Calculated properties

Task: estimate the PBEsol on HSE06 geometries result for substitutional tin paired with iron in an interstitial position in diamond cubic silicon (charge +1, spin 3/2, about C2v symmetry, nucleus: Fe with 9 Si at 2.42 to 2.79 Å and 1 Sn at 2.76 Å, part of the defect and with the most spin) (remark: transition-metal guests' couplings missed their lab check; the orbital term is left out, and may be large).
Answer: isotropic component of the ⁵⁷Fe A tensor -10.7 MHz and axial component T of the ⁵⁷Fe hyperfine tensor (A∥ = a_iso + 2T) -1.08 MHz